Formula & Symmetry & System & Method & Remark & Result \\
\hline
ScPd & Cmcm & (110) surface, 9.4 Å film & r²SCAN & - & DOS within ~0.2 eV of E$_{F}$ 0.798 states/eV per atom \\
Sr3Au2Ga4 & C2/m & (110) surface, 8.3 Å film & SCAN+rVV10 & - & DOS within ~0.2 eV of E$_{F}$ 0.607 states/eV per atom \\
tetragonal AgGaLa$_{6}$ & I4/mmm & (100) surface, 13.3 Å thick layer & r²SCAN & - & DOS within ~0.2 eV of E$_{F}$ 1.002 states/eV per atom \\
monoclinic Nb$_{2}$PtS$_{4}$Se$_{2}$ & C2/m & isolated sheet, 1L & r2SCAN+SOC & - & DOS within ~0.2 eV of E$_{F}$ 0.169 states/eV per atom \\
rhombohedral C$_{4}$Hf$_{2}$NbTi & R3m & (11$\bar{2}$0) surface, 8.0 Å thick layer & HSE06 & - & DOS within ~0.2 eV of E$_{F}$ 0.201 states/eV per atom \\
Ag4Cu3 & I4mm & (100) surface, 7.1 Å film & HISS & doubtful & DOS within ~0.2 eV of E$_{F}$ 0.227 states/eV per atom \\
rhombohedral Ir$_{3}$Pt & R$\bar{3}$m & - & LDA & - & DOS within ~0.2 eV of E$_{F}$ 1.114 states/eV per atom; mean Fermi velocity ⟨v$_{F}$⟩ 5.176 10⁵ m/s \\
monoclinic CoCr$_{2}$Te$_{4}$ & C2/m & (110) surface, 11.2 Å thick layer & PBEsol & - & DOS within ~0.2 eV of E$_{F}$ 0.570 states/eV per atom; spin polarization near the Fermi level 31.29 %; maximum site-projected spin moment 3.277 μ_B \\
Fe2Pt3 & Fdd2 & (010) surface, 12.9 Å film & MS-PBEl & doubtful: the cells may differ in a second way, such as a distortion that only some of them made, so their differences needn't come from the stated change & DOS within ~0.2 eV of E$_{F}$ 0.792 states/eV per atom; spin polarization near the Fermi level -48.35 %; maximum site-projected spin moment 3.261 μ_B \\
rhombohedral Co$_{4}$Fe & R$\bar{3}$m & (0001) surface, 12.0 Å thick layer & r²SCAN & - & DOS within ~0.2 eV of E$_{F}$ 0.733 states/eV per atom; spin polarization near the Fermi level -56.84 %; maximum site-projected spin moment 2.872 μ_B \\
tetragonal Hf$_{2}$IrTa & P4/mmm & (110) surface, 4.6 Å thick layer & r2SCAN+rVV10 & - & DOS within ~0.2 eV of E$_{F}$ 0.752 states/eV per atom \\
Hf4InC2Sb & P-6m2 & (11-20) surface, 6.7 Å film & r2SCAN+SOC & - & DOS within ~0.2 eV of E$_{F}$ 0.504 states/eV per atom \\
PdNb2S4Se2 & C2/m & sheet, 2 layers & r2SCAN+D3(BJ) & - & DOS within ~0.2 eV of E$_{F}$ 0.165 states/eV per atom \\
ScZrN2 & R-3m & (11-20) surface, 11.2 Å film & PBEsol & doubtful & DOS within ~0.2 eV of E$_{F}$ 0.311 states/eV per atom \\
rhombohedral Au$_{6}$BaGe & R$\bar{3}$m & - & r²SCAN & - & DOS within ~0.2 eV of E$_{F}$ 0.320 states/eV per atom \\
MgLaRhGe2 & I-4m2 & (100) surface, 8.3 Å film & PBEsol & - & DOS within ~0.2 eV of E$_{F}$ 0.606 states/eV per atom \\